DFT results

| Crystal | Symmetry | Case | experiment | Theory | Remark | Ionization potential [eV] |
|---|---|---|---|---|---|---|
| Ga1 Sc1 Y1 | Pnma | (100) facet, 7.6 Å thick layer | - | r2SCAN+SOC | - | 3.87 |
| RbSnCl3 | Amm2 | (010) surface, 19.0 Å film | - | DFT (PBEsol) | doubtful: the cells may differ in a second way, such as a distortion that only some of them made, so their differences needn't come from the stated change | 5.08 |
| zinc blende InP | F$\bar{4}$3m | (110) facet, 14.5 Å thick layer | ionisation energy 5.68 eV (single crystal, (110) face, photoelectric threshold) | DFT (r2SCAN) | - | 5.40 |
| TlHClBr | Cm | (010) surface, 10.0 Å film | - | DFT (r2SCAN) | - | 6.35 |
| Cs4 O4 Rh1 | I4/m | (100) facet, 17.2 Å thick layer | - | r2SCAN+D3(BJ) | not the ground state | 1.94 |
| Be1 Hg3 Te4 | I$\bar{4}$2m | (100) facet, 6.3 Å thick layer | - | DFT (PBEsol) | - | 5.29 |
| F8 Mg1 Sb2 | C2/m | 2D form, 2L | - | HSE06+D3 | - | 7.57 |
| Cu2 Na2 S4 Zr1 | C2/m | (010) facet, 3.7 Å thick layer | - | DFT (r2SCAN) | - | 5.08 |
| Pt4S3Se5 | Cm | sheet, 1 layer | - | r2SCAN+D3(BJ)-ATM | doubtful | 5.85 |
| CuAsO2 | P-1 | sheet, 2 layers | - | PBEsol+D3(BJ) | - | 4.62 |
| ordered Mg$_{0.2}$Hg$_{0.8}$S$_{0.2}$Te$_{0.8}$ | I$\bar{4}$m2 | (100) facet, 9.1 Å thick layer | - | N12-SX | - | 5.31 |
| Cd2 S3 Zn1 | P6$_{3}$mc | (10$\bar{1}$0) facet, 10.4 Å thick layer | - | DFT (LDA) | - | 6.06 |
| Pb1 S1 Se1 Sn1 | R3m | (11$\bar{2}$0) facet, 8.4 Å thick layer | - | hybrid DFT (HSE06) | doubtful: the cells may differ in a second way, such as a distortion that only some of them made, so their differences needn't come from the stated change | 4.65 |
| Lu1 O4 Ta1 | C2/m | (001) facet, 13.4 Å thick layer | - | DFT (r2SCAN) | - | 7.73 |
| Cl3 Co1 K1 | P6$_{3}$/mmc | (10$\bar{1}$0) facet, 17.7 Å thick layer | - | hybrid DFT (HSE06) | - | 6.70 |
| PtSSe | P-3m1 | sheet, 2 layers | - | HSE06+D3(BJ) | doubtful: this k-mesh is coarse for a metal | 6.53 |